First-principles data

| Compound | Case | Method | Remark | Electronic energy change of the reaction, ΔE [eV] | Thermodynamic driving force as ΔG of reaction at 200 °C, each gas at 1 bar [eV] | Thermodynamic driving force as ΔG of reaction at 300 °C, each gas at 1 bar [eV] | Thermodynamic driving force as ΔG of reaction at 400 °C, each gas at 1 bar [eV] |
|---|---|---|---|---|---|---|---|
| reaction Ru(PhEt)(chd)(g) + 4 N2H4(g) → Ru(s) + C6H6(g) + 8 HCN(g) + 10 H2(g) | PhEt: ethylbenzene, chd: 1,3-cyclohexadiene | rev-vdW-DF2 | this method missed its lab check, putting depositions too far uphill | 9.61 | -2.57 | -4.53 | -6.53 |
| reaction Rh(hfac)(CO)2(g) + 5/2 chd(g) → Rh(s) + 5/2 C6H6(g) + 2 CF3CHO(g) + 2 CO(g) + CH4(g) | chd: 1,3-cyclohexadiene, hfac: hexafluoroacetylacetonate | RPBE//rev-vdW-DF2 | this method missed its lab check, putting depositions too far uphill | -0.12 | -3.35 | -3.95 | -4.55 |
| reaction Mo(CH2CHCH2)Cp(CO)2(g) + 9 H2O2(g) → Mo(s) + 10 CO2(g) + 14 H2(g) | - | rev-vdW-DF2 | this method missed its lab check, putting depositions too far uphill | -23.63 | -33.96 | -35.58 | -37.20 |
| IrF$_6$(g) + 3 CH$_3$CH(CH$_3$)OH(g) → Ir(s) + 3 CH$_3$C(CH$_2$)OH(g) + 6 HF(g) | - | rev-vdW-DF2 | this method missed its lab check, putting depositions too far uphill | -2.35 | -6.15 | -6.88 | -7.61 |